Calculated properties

Task: estimate the r²SCAN result for Mg3PdPt2In3 (space group P-62m, #189).
Answer: indium 5p occupation number per atom 2.5 and mean energy of the filled indium 5p states measured from the Fermi level -3.27 eV

Task: estimate the r2SCAN+rVV10 result for TlSr2YBr8 (space group P2/m, #10).
Answer: principal EFG component V_zz at the Tl site 8.94 ×10²¹ V/m², EFG asymmetry parameter η at the Tl site 1, principal EFG component V_zz at the Sr site 2.14 ×10²¹ V/m², EFG asymmetry parameter η at the Sr site 0.97, abs(C_Q) for Sr 15.8 MHz and position of the highest-frequency peak in the strontium NQR spectrum 2.42 MHz

Q: What does HSE give for Ra3Hf2O7 (space group I4/mmm)?
A: The calculated smallest valence-to-conduction band separation at the same k-point is 5.24 eV, the calculated band-gap energy (incl. SOC) is 5.05 eV and the calculated lowest direct energy gap with spin–orbit effects is 5.05 eV.

Q: What does r2SCAN+rVV10 give for La7Bi2SbN2 (space group I4/mmm, #139)?
A: The resistivity × MFP, worst axis is 101 ×10⁻¹⁶ Ω m².

Task: estimate the r2SCAN+U result for Li2MnO2F (space group P-1, #2).
Answer: principal EFG component V_zz at the Mn site 1.30 ×10²¹ V/m², EFG asymmetry parameter η at the Mn site 0.57, abs(C_Q) for Mn 10.4 MHz, position of the highest-frequency peak in the manganese NQR spectrum 2.96 MHz, principal EFG component V_zz at the F site 0.98 ×10²¹ V/m² and EFG asymmetry parameter η at the F site 0.73

Task: estimate the HSE result for Zr3Co4As4 (space group Pm, #6).
Answer: calculated energy band gap 0.0 eV

Task: estimate the HSE result for Li3MnPu2S6 (space group C2/m, #12).
Answer: calculated smallest valence-to-conduction band separation at the same k-point 0.17 eV

Task: estimate the r²SCAN result for Hf2NbFe8Al (space group R3m).
Answer: μ_Nb -0.84 Bohr magnetons and μ_Al -0.12 Bohr magnetons

Task: estimate the r2SCAN+rVV10 result for Ag4GeSb3Te8 (space group R-3m, #166).
Answer: Te-5p N(E_F) per eV per Te atom 0.32

Q: What does r2SCAN+rVV10 give for CsLiSe (space group P4/nmm, #129)?
A: The effective hole mass parallel to the ab plane is 1.0 m0 and the m*_h,∥c is 5.1 m0.

Task: estimate the r²SCAN result for Li13Cd3 (space group Amm2, #38).
Answer: V/N 19 A^3/atom

Q: What does r²SCAN give for Y5IrCu4 (space group P4/mmm, #123)?
A: The average atomic basin volume of yttrium from Bader analysis is 16.1 Å^3, the average atomic basin volume of iridium from Bader analysis is 28.2 Å^3 and the average atomic basin volume of copper from Bader analysis is 24.5 Å^3.

Q: What does r²SCAN give for Ti3WN4 (space group Pm-3m, #221)?
A: The imaginary dielectric function ε_2 (interband only) at 0.5 eV is 49, the imaginary dielectric function ε_2 (interband only) at 0.75 eV is 26, the imaginary dielectric function ε_2 (interband only) at 1 eV is 15, the imaginary dielectric function ε_2 (interband only) at 1.25 eV is 12, the imaginary dielectric function ε_2 (interband only) at 1.5 eV is 7.7 and the imaginary dielectric function ε_2 (interband only) at 2 eV is 3.0.

Task: estimate the r2SCAN+U result for CeAm2O4 (space group Pbam, #55).
Answer: ⟨q_Bader⟩(Ce) 2.08 e, ⟨q_Bader⟩(Am) 1.72 e and ⟨q_Bader⟩(O) -1.38 e

Q: What does r2SCAN+rVV10 give for Ca4PbBiF (space group Cmcm)?
A: The E_form is -1.6 eV/atom.

Task: estimate the r2SCAN+U result for Tl2FeCrF6 (space group I4/mmm, #139).
Answer: E_form -2.4 eV/atom

Task: estimate the r²SCAN result for Cu5Au6Ga (space group P2/m, #10).
Answer: imaginary dielectric function ε_2 (interband only) at 3 eV 7.8 and imaginary dielectric function ε_2 (interband only) at 5 eV 5.1

Q: What does HSE give for Fe6OF11 (space group P1)?
A: The maximum absolute site-projected moment within Fe spheres is 3.88 Bohr magnetons and the maximum absolute site-projected moment within O spheres is 0.24 Bohr magnetons.

Task: estimate the r2SCAN+rVV10 result for C7H10O5 (space group P2_1, #4).
Answer: energy offset between the first and second valence bands 0.00 eV

Q: What does r²SCAN give for Cr3GaN (space group P2_1/m, #11)?
A: The calculated energy band gap is 0.0 eV.

Task: estimate the r2SCAN+rVV10 result for BaZnS2 (space group Pnma, #62).
Answer: density-of-states mass of conduction electrons 0.72 m0, N_c at 300 K 1.5e+19 cm^-3, spacing of the two lowest CBs 0.23 eV, m_h* 2.7 m0, density of states effective mass of holes 6.7 m0 and N_V (300 K) 4.4e+20 cm^-3

Q: What does r²SCAN give for ZrRhZnAl (space group F-43m, #216)?
A: The ⟨q_Bader⟩(Zr) is 1.48 e, the ⟨q_Bader⟩(Rh) is -2.15 e, the ⟨q_Bader⟩(Zn) is -0.49 e and the ⟨q_Bader⟩(Al) is 1.16 e.

Q: What does r²SCAN give for Sc4AsSe2 (space group Cmcm, #63)?
A: The principal EFG component V_zz at the As site is 10.5 ×10²¹ V/m², the EFG asymmetry parameter η at the As site is 0.43, the abs(C_Q) for As is 78.6 MHz, the position of the highest-frequency peak in the arsenic NQR spectrum is 40.5 MHz, the principal EFG component V_zz at the Se site is -2.33 ×10²¹ V/m² and the EFG asymmetry parameter η at the Se site is 0.53.

Task: estimate the r²SCAN result for Y8C3OS4 (space group R-3m, #166).
Answer: Y-4d N(E_F) per eV per Y atom 0.34, C-2p N(E_F) per eV per C atom 0.069, O-2p N(E_F) per eV per O atom 0.031 and S-3p N(E_F) per eV per S atom 0.046